Calculated properties

Compound & Symmetry & System & Method & Result \\
\hline
Mn$_{4}$FePtNi$_{4}$ & P4mm & (001) plane strained biaxially by -0.8% & HISS & electronic DOS in a window of about ±0.2 eV centered on the Fermi energy 0.205 states/eV per atom; near-E$_{F}$ spin polarization 7.44 %; maximum local spin moment 4.171 Bohr magnetons; strain energy 0.649 meV per atom; average of the two in-plane principal stresses (tension taken as positive) -1.147 GPa \\
In$_{2}$BPAs$_{2}$ & Imm2 & - & r2SCAN meta-GGA & electronic DOS in a window of about ±0.2 eV centered on the Fermi energy 0.031 states/eV per atom \\
TaNi$_{4}$Al$_{5}$ & P4/mmm & (001) plane strained biaxially by +0.5% & LAK & electronic DOS in a window of about ±0.2 eV centered on the Fermi energy 0.394 states/eV per atom \\
Pd$_{4}$Al & I4/m & - & MS-PBEl & electronic DOS in a window of about ±0.2 eV centered on the Fermi energy 0.645 states/eV per atom \\
TaPt$_{2}$Al$_{5}$ & I4/mmm & with the lattice vectors of TaNi$_{2}$Al$_{5}$ & r2SCAN meta-GGA & electronic DOS in a window of about ±0.2 eV centered on the Fermi energy 0.369 states/eV per atom; G$_{VRH}$ 99.95 GPa; E$_{Hill}$ 263.7 GPa; elastic tensor component C$_{11}$ 347.7 GPa; elastic tensor component C$_{12}$ 150.3 GPa; elastic tensor component C$_{13}$ 216.5 GPa \\
Sc4SnSe3 & Cmmm & -2.25% biaxial strain in the (010) plane & r2SCAN+SOC & electronic DOS in a window of about ±0.2 eV centered on the Fermi energy 0.432 states/eV per atom \\
ZrNi$_{2}$Si$_{2}$ & I4/mmm & applied [100]–[001] shear of +6.75% & HSE06 hybrid DFT & electronic DOS in a window of about ±0.2 eV centered on the Fermi energy 0.377 states/eV per atom \\
HfW2N & P4/nmm & - & r2SCAN-L & electronic DOS in a window of about ±0.2 eV centered on the Fermi energy 0.468 states/eV per atom \\
ScSbRu$_{2}$O$_{6}$ & C2/m & - & mBEEF & electronic DOS in a window of about ±0.2 eV centered on the Fermi energy 0.568 states/eV per atom \\
Zr$_{2}$In$_{2}$C & R$\bar{3}$m & - & v2-sregTM & electronic DOS in a window of about ±0.2 eV centered on the Fermi energy 0.437 states/eV per atom \\
B20 PtAl & P2$_{1}$3 & -2.4% strain along the [001] axis, no transverse cell relaxation & TASK & electronic DOS in a window of about ±0.2 eV centered on the Fermi energy 0.158 states/eV per atom \\
Co2NiIrAl4 & Pmm2 & - & DFT-LDA & electronic DOS in a window of about ±0.2 eV centered on the Fermi energy 0.574 states/eV per atom; maximum local spin moment 0.002 Bohr magnetons \\
A15 Ti$_{3}$Pt & - & applied [110]–[001] shear of +1.5% & DFT (PBEsol) & electronic DOS in a window of about ±0.2 eV centered on the Fermi energy 1.225 states/eV per atom; strain energy 0.670 meV per atom; shear component of the stress tensor 0.898 GPa \\
Y$_{2}$CoFeCSi$_{2}$ & Cm & - & HLE17 & electronic DOS in a window of about ±0.2 eV centered on the Fermi energy 0.563 states/eV per atom \\
Nb5P & Cmmm & - & r2SCAN meta-GGA & electronic DOS in a window of about ±0.2 eV centered on the Fermi energy 0.652 states/eV per atom \\
Pt$_{3}$Pd$_{2}$Cu & P$\bar{3}$m1 & 6 GPa & vdW-DF3-opt2 & electronic DOS in a window of about ±0.2 eV centered on the Fermi energy 1.499 states/eV per atom \\